v2-sregTM gives Ta3WC3 (R3m) a density of states N(E) averaged over approximately E_F ± 0.2 eV of 0.462 states/eV per atom. BEEF-vdW predicts that Sc6RuGa2 (P-62m) has a density of states N(E) averaged over approximately E_F ± 0.2 eV of 1.179 states/eV per atom. PBEsol predicts that V3WAl2C2(11-20) (P3m1) (7.3 Å slab) has a density of states N(E) averaged over approximately E_F ± 0.2 eV of 0.681 states/eV per atom. r2SCAN predicts that a slab cut parallel to the (100) plane of La2IrGe (thickness ≈ 11 Å, indices referred to the ordered cell) has a density of states N(E) averaged over approximately E_F ± 0.2 eV of 0.781 states/eV per atom. HSE06 predicts that a slab cut parallel to the (001) plane of Nb2W (around 10 angstroms thick, outermost niobium swapped out for molybdenum) has a density of states N(E) averaged over approximately E_F ± 0.2 eV of 1.193 states/eV per atom. HSE06 gives the (100) surface of Sb4Se3Te3 (Immm) (8.5 Å film) (remark: doubtful) a density of states N(E) averaged over approximately E_F ± 0.2 eV of 0.291 states/eV per atom. PBEsol gives a slab cut parallel to the (11-20) plane of Mn2FeCo (around 7 angstroms thick, outermost manganese swapped out for chromium) (remark: doubtful) a density of states N(E) averaged over approximately E_F ± 0.2 eV of 1.387 states/eV per atom, a spin polarization around the Fermi energy of -4.92 % and a maximum atom-resolved spin moment of 2.953 Bohr magnetons. r2SCAN+SOC gives the (010) surface of Ca3YHf2As6 (C2/m) (5.9 Å film) a density of states N(E) averaged over approximately E_F ± 0.2 eV of 0.434 states/eV per atom.